Simulation summary

crystal & space group & case & method & remark & result \\
\hline
MgY4Se7 & Cm & - & mBEEF & doubtful: it includes the strain energy of another functional's geometry & E_f -1.93 eV per atom \\
In4SbPBi2 & I-4 & - & DFT-PBEsol & - & E_f -0.02 eV per atom \\
Ge3C & P-6m2, hexagonal & - & DFT-PBEsol & - & E_f 0.58 eV per atom \\
ReRhCoSi & F-43m & - & hybrid DFT (HSE06) & - & frequency of the lowest Γ-point optical mode (negative values denote imaginary frequencies) 186.2 cm-1 \\
Zn5S2Se3 & Imm2, orthorhombic & +1.2% uniaxial strain along [010] & MACE-MPA-0 (machine-learned potential) & - & E_strain 0.759 meV per atom; applied uniaxial stress (σ > 0 for tension) 0.905 GPa \\
AuAlSe2 & R-3m, rhombohedral & - & PET-OMat-S+D3(BJ) (machine-learned potential) & - & frequency of the lowest Γ-point optical mode (negative values denote imaginary frequencies) 44.33 cm-1 \\
Y3PdAl3Si2 & P-62m, hexagonal & - & DFT-PBEsol & - & average volume per atom 18.9 A^3/atom \\
YRh3Al2 & P6/mmm, hexagonal & - & hybrid DFT (HSE06) & - & theoretical electronic band gap 0.00 eV \\
Y8Si5C & I-4, tetragonal & - & PET-OMat-S (machine-learned potential) & - & average volume per atom 23.2 A^3/atom \\
Lu2AsO2 & I4/mmm, tetragonal & - & DFT-PBEsol & - & frequency of the lowest Γ-point optical mode (negative values denote imaginary frequencies) 62.73 cm-1 \\
InAl3PSb3 & R3m, rhombohedral & - & OFR2 & - & average volume per atom 27.9 A^3/atom \\
GdKO2 & R-3m, rhombohedral & - & DFT (r2SCAN) & - & theoretical electronic band gap 1.16 eV \\
Sr2IrRuFe2Si4 & C222, orthorhombic & - & DFT (r2SCAN) & doubtful & frequency of the lowest Γ-point optical mode (negative values denote imaginary frequencies) 118.1 cm-1 \\
BaSrLaTaO6 & Cm, monoclinic & - & hybrid DFT (HSE06) & - & average volume per atom 15.6 A^3/atom \\
Mg2Y2Cu2AsP3 & Cm, monoclinic & - & DFT-PBEsol & - & E_f -0.90 eV per atom \\
HgZn3Se3Te & R3m & - & M11-L & - & m_e* 0.13 m_e \\